Simulation summary

| Compound | Symmetry | Case | Functional | Remark | Result |
|---|---|---|---|---|---|
| Mg3FeSi2O8 | Pmc21 | - | GGA-PBEsol | - | heat of formation -2.61 eV per atom |
| 1T-PtSe$_2$ | - | 2D slab, 3 ML | rev-vdW-DF2 | doubtful | N(E) within ~0.2 eV of E$_F$ 0.164 states/eV per atom |